DFT results

PBEsol gives intermetallic Ti2VZn [No. 123] a formation energy of -0.1 eV/atom.

TPSS gives Ti2TaPb [P4/mmm] a formation energy of -0.1 eV/atom.

LDA gives SnGe3 [R3m] a formation energy of 0.1 eV/atom.

LAK predicts that intermetallic V3Nb3Pt2 [No. 155] (remark: doubtful: it includes the strain energy of another functional's geometry) has a formation energy of -0.4 eV/atom.

r²SCAN-L gives Ru2IrNi2Al5 [P4mm] (remark: doubtful: it includes the strain energy of another functional's geometry) a formation energy of -0.7 eV/atom.

r2SCAN predicts that intermetallic PtPdAl2 [No. 225] has a formation energy of -1.0 eV/atom.

r²SCAN-L predicts that intermetallic TiCuPtAl [No. 216] has a formation energy of -0.7 eV/atom.

r²SCAN+D3(BJ) predicts that CaCuSb (calcium copper antimonide) [No. 194] (remark: doubtful: it includes the strain energy of another functional's geometry) has a formation energy of -0.8 eV/atom.

r2SCAN predicts that ScRu2RhB2 (scandium ruthenium rhodium boride) [No. 65] has a formation energy of -0.6 eV/atom.

r2SCAN predicts that Cs1 H1 Rb2 Te1 [No. 123] has a formation energy of -0.8 eV/atom.

LDA predicts that Cl1 Se2 [No. 12] has a formation energy of -0.2 eV/atom.

r2SCAN predicts that intermetallic SrYAu2Zn2 [No. 164] has a formation energy of -0.7 eV/atom.

r2SCAN predicts that ordered Mg0.2Zn0.8S0.6Se0.4 [No. 160] has a formation energy of -1.0 eV/atom.

MACE-MPA-0 (machine-learned potential) predicts that Cs2RbZn3H9 (cesium rubidium zinc hydride) [No. 166] has a formation energy of -0.1 eV/atom.

PET-OMAD-S (machine-learned potential) gives Ag1 Al3 P2 Se2 [No. 115] a formation energy of -0.6 eV/atom.

PBEsol gives NaC2O2 [C2/m] a formation energy of -1.0 eV/atom.

LDA gives ordered LaZnAs0.5P0.5 [No. 12] (remark: doubtful: it includes the strain energy of another functional's geometry) a formation energy of -0.9 eV/atom.

r2SCAN predicts that Ba1 Ga2 Se6 Si1 [No. 1] has a formation energy of -1.1 eV/atom.

LDA predicts that intermetallic LaPdGa6 [No. 123] (remark: doubtful: it includes the strain energy of another functional's geometry) has a formation energy of -0.6 eV/atom.

TPSS gives Ba2TiSnSe6 (barium titanium tin selenide) [No. 225] a formation energy of -1.2 eV/atom.

SG4 gives Br6 Po1 Rb2 [No. 87] a formation energy of -1.2 eV/atom.

r2SCAN predicts that intermetallic ScRhPtIn [No. 119] has a formation energy of -1.0 eV/atom.

SevenNet-l3i5 (machine-learned potential) gives MnP-type ZrTe a formation energy of -0.9 eV/atom.

PET-MAD-S 1.6+D3(BJ) (machine-learned potential) gives As1 Br1 Ca1 Sr1 [No. 160] a formation energy of -1.9 eV/atom.